First-principles data

When a neutral H interstitial in UBiTe [P4/nmm] (24-atom cell) is calculated with DFT-PBEsol, the density of states within about 0.4 eV of the Fermi level is 2.118 states/eV per atom, the spin polarisation near the Fermi level is 86.80 %, the net spin moment of the cell is 20.46 μB and the largest spin moment on one atom is 2.409 μB. We ran DFT-PBEsol on tetragonal Ta8 V1 [I4/mmm] and found that its volume is 17.2 Å³ per atom. When Ti substituting for V in YV4Fe8 [I4/mmm] (1 in 8) is calculated with DFT (r2SCAN) (remark: doubtful), the density of states within about 0.4 eV of the Fermi level is 0.753 states/eV per atom, the spin polarisation near the Fermi level is -2.79 %, the net spin moment of the cell is 20.67 μB and the largest spin moment on one atom is 2.285 μB. We ran DFT-PBEsol on the (100) facet of tetragonal Fe8 Ni1 [I4/mmm] (8.4 Å thick) and found that its net moment is 2.37 μB per atom. We ran hybrid DFT (HSE06) on a neutral palladium vacancy (VPd) (next to 4 Pd and 8 Pt) in monoclinic Ir1 Pd3 Pt4 [C2/m] (32-site supercell) and found that its density of states within about 0.4 eV of the Fermi level is 0.979 states/eV per atom. When neutral palladium on the zinc site (PdZn) (14-fold site) in tetragonal Ga1 Pd4 Sn1 Zn2 [P4/mmm] (32-site supercell) is calculated with r²SCAN+SOC (remark: doubtful: the average over energy may be far from the value at the Fermi level itself, and can even change the other way), the density of states within about 0.4 eV of the Fermi level is 0.345 states/eV per atom. We ran DFT (r2SCAN) on the (001) facet of tetragonal Cu1 Li2 Sn2 [I41/amd] (9.6 Å thick) and found that its mean distance to the nearest neighbour is 2.623 Å, its distance between the film's outermost nuclei is 8.071 Å and its shortest distance between two atoms is 2.551 Å. When hexagonal Co6 Ge2 Si1 [P-62m] is calculated with DFT (r2SCAN), the net moment is 0.78 μB per atom. We ran DFT-PBEsol on Ga5PAs3Sb [R3m] and found that its computed gap between filled and empty levels is 0.000 eV. When the (11-20) facet of rhombohedral Ca1 Nb1 O3 [R3c] (8.3 Å thick) is calculated with hybrid DFT (HSE06) (remark: doubtful: it includes the strain energy of another functional's geometry), the surface energy is 1.16 J/m². We ran HISS on the (100) facet of tetragonal Ge2 Mn2 Yb1 [I4/mmm] (3.9 Å thick) and found that its net moment is 1.64 μB per atom. When a slab cut parallel to the (001) plane of Mn2 Zn5 (t_film ≈ 10 Å, surface ∥ parent {11-23}_hex) is calculated with hybrid DFT (HSE06) (remark: not the ground state), the net moment is 1.16 μB per atom. We ran hybrid DFT (HSE06) on the (110) surface of Ra2SrPtO6 [Fm-3m] (6.1 Å film) (remark: doubtful) and found that its electron affinity is 3.95 eV. We ran hybrid DFT (HSE06) on Mg2CdHgSe4 [Cm] and found that its mean electron mass is 0.12 electron masses. When RuFeRhGa [F-43m] is calculated with DFT-PBEsol, the volume is 13.1 Å³ per atom. When a nanosheet of trigonal Br1 H1 I1 Y1 [P-3m1] (2L) is calculated with MS0, the hole mass (harmonic mean over directions) is 1.105 m_e.